Relaxed structures from a DFT study of Gd on Al's site in Al7BN8 (Cm)

They can include metastable forms and reference structures, such as a clean host or a free molecule. Learned potentials proposed many of the starting structures, and made any amorphous part.

A periodic cell (Al104B15GdN120), relaxed in r2SCAN with forces of up to 0.13 eV/Å left:
240
Lattice="9.7746 -9.1373 5.2844 -9.7746 -9.1373 -5.2844 4.8652 -9.1373 -10.5552" pbc="T T T"
Al 0.047 -22.855 -13.136
Al 0.067 -19.799 -13.132
N -1.843 -19.682 -13.094
Al -4.917 -16.732 -13.095
Al 0.059 -13.696 -13.131
Al 0.103 -16.772 -13.048
N -1.763 -16.892 -12.753
N 0.809 -21.331 -12.284
N -4.242 -15.229 -12.27
N 0.817 -15.214 -12.268
N 0.67 -18.309 -12.242
B -2.415 -18.219 -12.154
Al -2.397 -15.208 -12.17
N 2.962 -21.316 -10.67
N 2.966 -15.228 -10.67
N -1.924 -12.185 -10.678
N 3.057 -24.331 -10.551
Al 4.86 -21.315 -10.553
N -1.925 -18.305 -10.589
Al -0.025 -12.184 -10.552
Al 0.106 -21.318 -10.532
Al -0.022 -18.285 -10.533
N 3.126 -18.273 -10.523
Al -4.91 -15.226 -10.546
N -1.765 -15.2 -10.458
Al 0.109 -15.222 -10.509
Al 4.862 -15.23 -10.548
N 3.121 -12.183 -10.53
N 5.191 -25.914 -9.626
Al 2.45 -22.862 -9.641
N 5.478 -22.82 -9.634
N 0.603 -19.78 -9.622
Al 2.481 -19.764 -9.638
N 5.481 -19.821 -9.631
N 0.599 -16.778 -9.628
Al 2.481 -16.784 -9.64
N -4.286 -16.72 -9.627
Al -2.403 -16.715 -9.606
N 5.481 -16.725 -9.629
N -4.291 -13.726 -9.631
Al -2.413 -13.716 -9.606
N 0.605 -13.672 -9.626
Al 2.485 -13.672 -9.637
N 5.48 -13.733 -9.632
N 0.588 -10.689 -9.632
Al 2.463 -10.7 -9.642
N 5.497 -10.628 -9.639
Al 4.939 -22.856 -7.855
Al 4.942 -19.786 -7.854
Al 9.823 -19.811 -7.851
Al 4.946 -16.763 -7.851
Al 9.818 -16.743 -7.855
Al -4.831 -13.695 -7.854
Al 4.948 -13.688 -7.854
N -6.742 -10.837 -7.86
Al -4.826 -10.679 -7.871
Al 4.963 -10.651 -7.852
Al 0.056 -10.65 -7.856
N 3.02 -22.974 -7.804
N 7.913 -22.739 -7.802
N 7.906 -19.926 -7.794
Al 0.059 -19.81 -7.848
N 3.027 -19.675 -7.796
N 3.028 -16.877 -7.799
Al 0.062 -16.739 -7.848
N -1.854 -16.624 -7.774
N 7.905 -16.631 -7.797
N -1.854 -13.818 -7.777
N 7.906 -13.835 -7.795
Al 0.064 -13.711 -7.849
N 3.032 -13.575 -7.796
N 3.033 -10.77 -7.805
N -1.854 -10.535 -7.801
N 2.968 -7.478 -7.761
N 0.648 -21.321 -6.989
Al 2.487 -21.327 -6.989
N 5.694 -21.323 -7.012
B 7.319 -21.315 -6.989
N 10.414 -21.32 -6.983
N 0.812 -18.274 -7.011
B 2.443 -18.274 -6.996
N 5.533 -18.277 -6.991
Al 7.374 -18.275 -6.972
N 10.566 -18.276 -7.018
N -4.071 -15.226 -7.012
B -2.439 -15.226 -6.983
N 0.651 -15.225 -6.991
Al 2.492 -15.228 -6.986
N 5.696 -15.226 -7.013
B 7.326 -15.229 -6.993
N 10.401 -15.232 -6.996
B -7.321 -12.21 -7.025
N -4.236 -12.182 -6.995
Al -2.395 -12.174 -6.973
N 0.818 -12.176 -7.015
B 2.449 -12.174 -6.998
N 5.537 -12.172 -6.996
Al 7.379 -12.177 -6.98
N -4.043 -9.14 -7.044
B -2.433 -9.135 -7.019
N 0.634 -9.141 -6.984
Al 2.47 -9.142 -6.966
N 5.704 -9.11 -6.994
N 2.971 -18.277 -5.404
N 12.692 -18.299 -5.411
N -1.911 -15.229 -5.391
N 7.859 -15.231 -5.397
N -6.79 -12.249 -5.418
N 2.972 -12.17 -5.413
N -6.524 -9.382 -5.409
N -1.935 -9.13 -5.388
N 2.964 -6.091 -5.392
N 3.125 -21.334 -5.271
Al 5 -21.321 -5.255
Al 0.121 -18.272 -5.253
Al 4.872 -18.274 -5.276
N 8.018 -18.275 -5.25
Al 9.899 -18.272 -5.25
Al 14.569 -18.304 -5.291
Al -0.013 -15.226 -5.275
N 3.131 -15.228 -5.263
Al 5.008 -15.229 -5.257
Al 9.763 -15.233 -5.271
Al -4.891 -12.194 -5.277
N -1.746 -12.183 -5.255
Al 0.126 -12.179 -5.26
Al 4.872 -12.178 -5.282
Al -4.696 -9.198 -5.29
Al -0.028 -9.132 -5.271
Al 0.1 -6.092 -5.25
N 8.006 -12.181 -5.25
N 3.125 -9.132 -5.248
Al 5.002 -9.133 -5.239
N 0.604 -19.823 -4.361
Al 2.484 -19.844 -4.394
N 5.493 -19.773 -4.363
Al 7.374 -19.762 -4.363
Al -2.393 -16.784 -4.359
N 5.497 -16.778 -4.364
Al 7.378 -16.783 -4.365
N 0.611 -16.723 -4.357
Al 2.493 -16.717 -4.368
N 10.389 -16.727 -4.352
Al 12.29 -16.716 -4.361
N -4.272 -13.687 -4.356
Al -2.393 -13.672 -4.367
N 0.607 -13.727 -4.364
Al 2.485 -13.726 -4.399
N 5.497 -13.676 -4.37
Al 7.377 -13.678 -4.367
Al -7.256 -10.717 -4.393
N 0.603 -10.63 -4.356
Al 2.486 -10.622 -4.365
Al -2.438 -7.58 -4.358
N 0.595 -7.637 -4.353
Al 2.479 -7.645 -4.36
N 0.594 -4.544 -4.355
Al 2.479 -4.54 -4.369
N 10.353 -13.727 -4.345
N -4.234 -10.716 -4.344
Al -2.371 -10.705 -4.349
N 5.479 -10.688 -4.347
Al 7.359 -10.716 -4.326
Gd -7.225 -7.663 -4.332
N -4.374 -7.588 -4.347
Al 0.082 -16.754 -2.575
Al 9.849 -16.762 -2.577
Al 4.957 -16.744 -2.587
N 3.038 -13.784 -2.585
Al 0.069 -13.685 -2.585
Al 4.957 -13.708 -2.597
Al 9.826 -13.689 -2.568
Al 0.08 -10.671 -2.573
Al 4.945 -10.645 -2.571
Al 0.058 -7.602 -2.576
Al 4.949 -7.623 -2.567
Al 0.068 -4.581 -2.573
N -1.843 -16.876 -2.517
N 7.933 -16.877 -2.521
N 3.047 -16.642 -2.532
N -1.846 -13.577 -2.526
N 7.916 -13.577 -2.515
N -1.829 -10.791 -2.511
N 7.915 -10.794 -2.495
N 3.029 -10.52 -2.522
N 3.032 -7.739 -2.519
N -1.868 -7.493 -2.522
N -1.845 -4.694 -2.514
N 3.027 -4.461 -2.529
Al 2.512 -18.331 -1.772
N 0.666 -18.274 -1.711
Al -2.404 -15.224 -1.72
N 0.819 -15.21 -1.729
N 5.56 -15.226 -1.744
Al 7.394 -15.23 -1.71
N 10.565 -15.22 -1.718
B 12.192 -15.234 -1.7
B 2.472 -15.125 -1.739
B -2.428 -12.19 -1.714
N 0.663 -12.182 -1.71
Al 2.503 -12.166 -1.711
N 5.699 -12.182 -1.731
B 7.332 -12.183 -1.708
Al -2.365 -9.155 -1.691
N 0.817 -9.133 -1.732
B 2.45 -9.129 -1.719
N 5.539 -9.136 -1.708
Al 7.38 -9.139 -1.687
B -2.428 -6.078 -1.703
N 0.65 -6.095 -1.711
Al 2.493 -6.099 -1.699
Al -2.383 -3.043 -1.701
N 0.82 -3.05 -1.738
N 3.05 -15.01 -0.274
N 7.861 -12.183 -0.111
N 2.978 -9.127 -0.118
Al 0.046 -15.198 0.005
Al 4.913 -15.172 -0.036
N 7.991 -15.234 0.036
Al 5.016 -12.168 0.027
Al 9.758 -12.182 0.008
N 3.142 -12.13 0.017
Al 0.133 -9.134 0.028
Al 4.879 -9.134 0.008
N 8.02 -9.135 0.035
N 3.137 -6.108 0.023
Al 5.013 -6.095 0.029
Al 0.134 -3.048 0.022
N 5.511 -13.713 0.933
Al 7.386 -13.728 0.927
Al 2.496 -13.612 0.891
Al 2.493 -10.668 0.916
N 5.502 -10.627 0.929
Al 7.382 -10.626 0.92
Al 2.494 -7.585 0.917
N 5.501 -7.64 0.926
Al 2.495 -4.627 0.915
Al 9.845 -10.651 2.703
N 7.926 -10.538 2.76
B 7.327 -9.144 3.564

A periodic cell (Al104B15GdN120, charge +2), relaxed in r2SCAN with forces of up to 0.24 eV/Å left:
240
Lattice="9.7746 -9.1373 5.2844 -9.7746 -9.1373 -5.2844 4.8652 -9.1373 -10.5552" pbc="T T T"
Gd -2.482 -17.279 -14.32
N -1.235 -15.676 -13.48
Al -4.971 -16.665 -13.105
Al 0.032 -13.705 -13.112
N -1.87 -19.635 -13.046
N 0.81 -21.296 -12.296
N 0.623 -18.182 -12.313
N -4.173 -15.218 -12.312
N 0.996 -15.107 -12.203
Al -2.352 -14.88 -12.235
B -2.572 -18.733 -11.994
N 2.971 -21.307 -10.687
N -1.927 -18.333 -10.697
N 3.133 -24.329 -10.571
Al 0.012 -18.257 -10.58
Al -4.875 -15.206 -10.573
N -1.724 -15.2 -10.555
N 3.045 -15.197 -10.636
N -1.912 -12.114 -10.631
Al -0.013 -12.148 -10.559
Al 0.127 -21.317 -10.537
N 3.128 -18.261 -10.545
Al 0.167 -15.19 -10.523
N 3.15 -12.155 -10.535
Al 2.483 -22.863 -9.658
N 0.601 -19.754 -9.66
Al 2.489 -19.751 -9.657
N 0.606 -16.764 -9.655
Al 2.506 -16.764 -9.657
N -4.263 -16.715 -9.667
Al -2.393 -16.688 -9.667
N -4.254 -13.716 -9.664
Al 2.461 -10.68 -9.664
N 5.549 -10.612 -9.661
N 5.223 -25.933 -9.61
N 5.506 -22.815 -9.646
N 5.498 -19.816 -9.642
N 5.513 -16.727 -9.638
Al -2.372 -13.689 -9.629
N 5.523 -13.713 -9.637
N 0.625 -13.643 -9.627
Al 2.508 -13.643 -9.643
N 0.602 -10.659 -9.636
Al 4.944 -22.808 -7.865
Al 0.085 -19.798 -7.867
Al 9.834 -19.791 -7.854
Al 4.946 -19.745 -7.862
Al 0.076 -16.731 -7.873
Al 4.957 -16.745 -7.867
Al -4.797 -13.686 -7.882
Al 0.081 -13.698 -7.86
Al 4.963 -13.69 -7.867
N -6.727 -10.789 -7.852
Al -4.812 -10.662 -7.874
Al 4.938 -10.7 -7.903
Al 0.066 -10.633 -7.867
N 3.042 -22.962 -7.813
N 7.917 -19.81 -7.799
N 3.028 -19.648 -7.82
N 3.038 -16.862 -7.818
N -1.84 -16.627 -7.834
N 7.922 -16.585 -7.8
N -1.835 -13.82 -7.802
N 7.943 -13.824 -7.821
N 3.049 -13.553 -7.803
N 3.049 -10.76 -7.824
N -1.84 -10.51 -7.801
N 2.968 -7.471 -7.771
N 7.887 -22.395 -7.693
B -7.291 -12.207 -7.056
N -4.037 -9.129 -7.052
N 0.666 -21.31 -7.011
Al 2.507 -21.306 -6.999
N 5.672 -21.259 -7.01
N 10.43 -21.299 -6.985
B 7.338 -21.176 -6.978
N 0.823 -18.261 -7.033
B 2.455 -18.269 -7.026
N 10.584 -18.256 -7.025
N 5.54 -18.239 -6.992
Al 7.381 -18.212 -6.972
N -4.051 -15.223 -7.039
B -2.425 -15.215 -7.015
N 0.665 -15.218 -7.011
Al 2.503 -15.216 -7.016
N 5.712 -15.211 -7.021
B 7.347 -15.237 -7.008
N 10.424 -15.214 -6.998
Al 7.388 -12.255 -6.972
N -4.211 -12.174 -7.018
Al -2.373 -12.163 -6.996
N 0.836 -12.164 -7.021
B 2.458 -12.176 -7.013
N 5.556 -12.171 -7.001
N 5.769 -9.16 -7.013
B -2.404 -9.133 -7.022
N 0.654 -9.127 -7.004
Al 2.474 -9.141 -6.984
N -6.736 -12.283 -5.453
N 2.987 -18.275 -5.427
N 12.706 -18.283 -5.425
N -1.899 -15.231 -5.422
N 7.864 -15.215 -5.404
N 2.995 -12.164 -5.417
N -6.507 -9.324 -5.37
N -1.863 -9.161 -5.42
N 3 -6.085 -5.415
N 3.143 -21.314 -5.277
Al 5.018 -21.287 -5.259
Al 0.125 -18.274 -5.279
Al 4.888 -18.257 -5.279
Al 9.901 -18.249 -5.259
Al -0.008 -15.225 -5.302
N 3.138 -15.22 -5.288
Al 5.017 -15.22 -5.269
Al 9.769 -15.22 -5.28
Al -4.841 -12.206 -5.3
N -1.736 -12.184 -5.27
Al 0.133 -12.17 -5.272
Al 4.888 -12.18 -5.278
N 8.016 -12.188 -5.253
Al -4.655 -9.168 -5.295
Al 0.02 -9.143 -5.287
N 3.14 -9.137 -5.267
Al 0.15 -6.073 -5.262
N 8.022 -18.236 -5.247
Al 4.993 -9.132 -5.221
Al 2.49 -16.734 -4.457
Al -7.228 -10.793 -4.508
N 0.62 -19.813 -4.377
Al 2.5 -19.83 -4.395
N 5.5 -19.744 -4.358
Al -2.39 -16.782 -4.383
Al 7.382 -16.76 -4.356
N 0.618 -16.722 -4.381
N 10.403 -16.705 -4.359
Al 12.294 -16.7 -4.388
N -4.248 -13.694 -4.373
Al -2.376 -13.677 -4.389
N 0.617 -13.726 -4.377
Al 2.489 -13.716 -4.449
Al 7.382 -13.686 -4.356
N 10.377 -13.72 -4.353
N -4.243 -10.713 -4.353
Al -2.357 -10.699 -4.37
N 5.508 -10.682 -4.356
N 0.627 -10.636 -4.356
Al 2.5 -10.627 -4.363
N -4.106 -7.65 -4.405
Al -2.262 -7.602 -4.397
N 0.623 -7.634 -4.368
Al 2.502 -7.637 -4.377
N 0.64 -4.53 -4.368
Al 2.514 -4.527 -4.389
Al 7.381 -19.72 -4.348
N 5.494 -16.752 -4.347
N 5.494 -13.677 -4.35
Al 7.381 -10.749 -4.294
Al 0.054 -16.791 -2.613
Al 4.976 -16.72 -2.568
Al 9.855 -16.743 -2.583
N 3.014 -16.579 -2.569
N 3.01 -13.894 -2.564
Al -4.78 -13.706 -2.598
Al 0.055 -13.663 -2.606
Al 4.968 -13.733 -2.568
Al 9.839 -13.685 -2.574
Al 0.088 -10.661 -2.578
Al 4.962 -10.657 -2.566
Al -4.751 -10.615 -2.583
Al 0.106 -7.597 -2.577
Al 4.976 -7.622 -2.588
Al -4.445 -7.414 -2.627
Al 0.131 -4.569 -2.584
N 3.061 -4.448 -2.552
N -1.839 -16.86 -2.541
N 7.93 -16.849 -2.513
N -1.841 -13.567 -2.54
N 7.913 -13.582 -2.512
N -1.837 -10.774 -2.52
N 7.94 -10.79 -2.503
N 3.053 -10.567 -2.526
N 3.064 -7.75 -2.544
N -1.803 -7.485 -2.524
N -1.757 -4.654 -2.495
B 2.337 -15.24 -2.216
N 0.877 -15.234 -1.794
N 0.67 -18.27 -1.725
Al 2.507 -18.288 -1.73
Al -2.383 -15.215 -1.726
Al 7.374 -15.22 -1.671
N 10.595 -15.208 -1.732
B 12.202 -15.214 -1.711
B -2.417 -12.166 -1.721
N 0.663 -12.185 -1.719
Al 2.495 -12.202 -1.694
N 5.702 -12.194 -1.729
B 7.35 -12.197 -1.696
Al -2.357 -9.118 -1.715
N 0.847 -9.137 -1.741
B 2.471 -9.138 -1.718
N 5.558 -9.136 -1.731
Al 7.397 -9.13 -1.708
N 0.701 -6.086 -1.72
Al 2.535 -6.101 -1.723
Al -2.372 -3.024 -1.709
N 0.865 -3.035 -1.747
N 5.498 -15.222 -1.638
B -2.331 -5.981 -1.645
N 7.887 -12.177 -0.125
N 3.002 -9.146 -0.143
Al 0.148 -15.224 0.013
N 8.059 -15.205 0.031
Al 0.005 -12.172 0
N 3.157 -12.216 0.023
Al 5.048 -12.197 0.046
Al 9.784 -12.176 -0.009
Al 0.148 -9.129 0.014
Al 4.901 -9.139 -0.009
N 8.028 -9.132 0.014
Al 0.057 -6.084 0.004
N 3.164 -6.12 0.002
Al 5.037 -6.099 0.007
Al 0.15 -3.049 -0.003
Al 4.976 -15.242 0.148
N 3.239 -15.291 0.892
Al 2.52 -10.676 0.908
N 5.508 -10.63 0.917
Al 7.389 -10.624 0.907
Al 2.524 -7.596 0.904
N 5.51 -7.641 0.911
Al 2.533 -4.645 0.896
N 5.583 -13.7 0.975
Al 7.441 -13.718 0.953
Al 2.503 -13.577 1.085
Al 9.861 -10.652 2.683
N 7.944 -10.52 2.748
Al 4.974 -7.588 2.69
B 7.33 -9.142 3.549
Al 9.706 -9.154 5.239

A periodic cell (Al104B15GdN120, charge +4), relaxed in r2SCAN with forces of up to 0.19 eV/Å left:
240
Lattice="9.7746 -9.1373 5.2844 -9.7746 -9.1373 -5.2844 4.8652 -9.1373 -10.5552" pbc="T T T"
Gd -2.441 -17.474 -14.15
N -1.302 -15.67 -13.547
Al -4.963 -16.66 -13.11
Al 0.087 -13.557 -13.087
N -1.88 -19.653 -13.021
N 0.805 -21.31 -12.287
N 0.606 -18.213 -12.299
N -4.184 -15.215 -12.299
N 0.875 -15.076 -12.237
Al -2.398 -14.825 -12.175
B -2.591 -18.776 -11.935
N 2.969 -21.319 -10.677
N -1.939 -18.343 -10.674
N 2.977 -15.19 -10.675
N 3.154 -24.346 -10.551
Al -0.004 -18.271 -10.559
Al -4.903 -15.21 -10.554
N -1.919 -12.111 -10.621
Al 0.117 -21.324 -10.531
N 3.113 -18.267 -10.535
N -1.755 -15.207 -10.539
Al 0.124 -15.187 -10.506
Al -0.019 -12.124 -10.529
N 3.144 -12.144 -10.52
Al 2.473 -22.872 -9.654
N 0.593 -19.763 -9.651
N 0.584 -16.763 -9.662
Al 2.482 -16.77 -9.653
N -4.287 -16.72 -9.661
N -4.271 -13.718 -9.659
Al 2.46 -10.662 -9.65
N 5.384 -25.921 -9.593
N 5.534 -22.831 -9.63
Al 2.481 -19.762 -9.645
N 5.492 -19.826 -9.636
Al -2.422 -16.696 -9.645
N 5.481 -16.723 -9.643
Al -2.392 -13.686 -9.602
N 5.496 -13.717 -9.64
N 0.602 -13.639 -9.631
Al 2.484 -13.631 -9.637
N 0.601 -10.641 -9.621
N 5.554 -10.608 -9.647
Al 4.92 -22.809 -7.854
Al 0.072 -19.8 -7.86
Al 4.938 -19.751 -7.856
Al 0.061 -16.732 -7.869
Al 4.937 -16.748 -7.867
Al 9.829 -16.713 -7.859
Al -4.819 -13.692 -7.877
Al 0.069 -13.698 -7.852
Al 4.943 -13.699 -7.865
Al -4.828 -10.671 -7.879
Al 4.921 -10.716 -7.893
Al 0.056 -10.63 -7.857
N 3.03 -22.965 -7.807
N 7.916 -19.81 -7.79
N 3.02 -19.656 -7.813
Al 9.836 -19.739 -7.844
N 3.02 -16.862 -7.821
N -1.855 -16.63 -7.827
N 7.909 -16.585 -7.802
N -1.846 -13.822 -7.793
N 7.93 -13.833 -7.824
N 3.031 -13.558 -7.804
N -6.742 -10.788 -7.84
N 3.041 -10.761 -7.816
N -1.856 -10.511 -7.795
N 2.979 -7.477 -7.784
N 7.933 -22.39 -7.66
B -7.307 -12.22 -7.064
N 0.651 -21.313 -7.005
Al 2.49 -21.305 -6.993
N 5.682 -21.273 -7.006
N 0.812 -18.263 -7.033
B 2.442 -18.271 -7.023
N 5.528 -18.244 -6.995
Al 7.367 -18.205 -6.969
N 10.591 -18.23 -7.007
N -4.068 -15.225 -7.036
B -2.44 -15.219 -7.004
N 0.651 -15.22 -7.011
Al 2.488 -15.22 -7.011
N 5.698 -15.217 -7.024
B 7.33 -15.244 -7.008
N 10.421 -15.211 -6.986
Al 7.371 -12.279 -6.962
N -4.225 -12.178 -7.019
Al -2.387 -12.169 -6.989
N 0.822 -12.164 -7.018
B 2.441 -12.178 -7.008
N 5.543 -12.182 -6.999
N 5.764 -9.179 -6.997
N -4.062 -9.135 -7.049
B -2.417 -9.147 -7.027
N 0.645 -9.124 -6.997
Al 2.466 -9.142 -6.983
B 7.352 -21.16 -6.939
N 10.452 -21.221 -6.948
N -6.744 -12.307 -5.467
N 2.975 -18.277 -5.427
N 12.732 -18.262 -5.401
N -1.91 -15.234 -5.419
N 7.851 -15.217 -5.404
N 2.979 -12.165 -5.417
N -1.88 -9.179 -5.424
N 2.973 -6.091 -5.415
N 3.127 -21.32 -5.271
Al 5.001 -21.292 -5.255
Al 0.117 -18.27 -5.278
Al 4.875 -18.259 -5.284
Al 9.886 -18.242 -5.252
Al -0.018 -15.228 -5.299
N 3.13 -15.22 -5.285
Al 5.008 -15.223 -5.272
Al 9.751 -15.219 -5.277
Al -4.847 -12.225 -5.301
N -1.752 -12.194 -5.264
Al 0.117 -12.178 -5.268
Al 4.87 -12.185 -5.279
N -6.545 -9.306 -5.333
Al -4.67 -9.19 -5.298
Al 0.006 -9.157 -5.286
N 3.115 -9.134 -5.262
Al 0.127 -6.074 -5.267
N 8.01 -18.241 -5.247
N 8.006 -12.191 -5.249
Al 4.964 -9.136 -5.208
Al 2.483 -16.734 -4.458
Al -7.243 -10.841 -4.535
N 0.611 -19.81 -4.373
Al 2.49 -19.829 -4.393
N 5.484 -19.748 -4.36
Al -2.4 -16.778 -4.377
N 5.485 -16.757 -4.354
Al 7.371 -16.763 -4.363
N 0.614 -16.722 -4.375
N 10.384 -16.701 -4.352
Al 12.256 -16.699 -4.381
N -4.26 -13.701 -4.367
Al -2.388 -13.687 -4.382
N 0.606 -13.73 -4.371
Al 2.475 -13.717 -4.45
N 5.484 -13.678 -4.355
Al 7.369 -13.69 -4.36
N 10.372 -13.726 -4.351
Al -2.371 -10.715 -4.367
N 5.49 -10.687 -4.354
N 0.61 -10.643 -4.353
Al 2.482 -10.632 -4.363
N -4.114 -7.67 -4.406
Al -2.25 -7.626 -4.425
N 0.572 -7.635 -4.361
Al 2.465 -7.641 -4.372
N 0.602 -4.532 -4.365
Al 2.485 -4.53 -4.39
Al 7.362 -19.713 -4.34
Al 7.361 -10.767 -4.275
N -4.266 -10.723 -4.349
Al 0.05 -16.788 -2.612
Al 4.969 -16.73 -2.585
Al 9.842 -16.749 -2.58
N 3.015 -16.577 -2.557
N 3.007 -13.891 -2.557
Al -4.792 -13.715 -2.594
Al 0.047 -13.667 -2.603
Al 4.957 -13.724 -2.583
Al 9.834 -13.684 -2.577
Al 0.077 -10.67 -2.576
Al 4.94 -10.65 -2.567
Al -4.76 -10.648 -2.574
Al 0.065 -7.602 -2.57
Al 4.95 -7.622 -2.58
Al -4.308 -7.478 -2.617
Al 0.109 -4.564 -2.579
N 3.033 -4.452 -2.556
N -1.841 -16.856 -2.531
N 7.919 -16.86 -2.515
N -1.848 -13.571 -2.529
N 7.908 -13.575 -2.516
N -1.85 -10.786 -2.519
N 7.925 -10.795 -2.489
N 3.031 -10.562 -2.525
N 3.032 -7.751 -2.544
N -1.895 -7.479 -2.524
N -1.803 -4.65 -2.492
B 2.337 -15.236 -2.217
N 0.881 -15.234 -1.785
N 0.671 -18.262 -1.717
Al 2.5 -18.28 -1.725
Al -2.385 -15.217 -1.711
N 5.512 -15.222 -1.677
Al 7.391 -15.22 -1.709
N 10.582 -15.212 -1.73
B 12.19 -15.213 -1.705
B -2.422 -12.188 -1.716
N 0.656 -12.191 -1.713
Al 2.484 -12.197 -1.697
N 5.689 -12.192 -1.735
B 7.339 -12.188 -1.704
Al -2.363 -9.159 -1.696
N 0.814 -9.136 -1.74
B 2.449 -9.13 -1.722
N 5.54 -9.135 -1.727
Al 7.38 -9.128 -1.7
N 0.658 -6.089 -1.722
Al 2.502 -6.104 -1.722
B -2.36 -5.963 -1.673
Al -2.355 -2.981 -1.691
N 0.844 -3.034 -1.743
N 7.863 -12.171 -0.117
N 2.984 -9.134 -0.144
Al 0.16 -15.231 0.012
N 8.017 -15.205 0.023
Al -0.001 -12.178 0.001
N 3.155 -12.19 0.024
Al 5.038 -12.158 0.024
Al 9.773 -12.167 -0.005
Al 0.132 -9.136 0.021
Al 4.886 -9.126 -0.006
N 8.021 -9.126 0.018
Al 0.018 -6.083 0.001
N 3.144 -6.123 -0.004
Al 5.02 -6.102 0.009
Al 0.136 -3.047 0.004
Al 5.142 -15.256 0.091
Al 7.458 -13.705 0.947
Al 2.51 -10.643 0.912
N 5.501 -10.618 0.927
Al 7.385 -10.606 0.918
Al 2.499 -7.589 0.905
N 5.499 -7.638 0.919
Al 2.511 -4.661 0.897
N 5.558 -13.68 0.97
N 3.486 -15.128 1.104
Al 2.488 -13.461 1.135
Al 9.862 -10.64 2.686
N 7.949 -10.501 2.754
B 7.34 -9.112 3.554
Al 9.735 -9.135 5.252
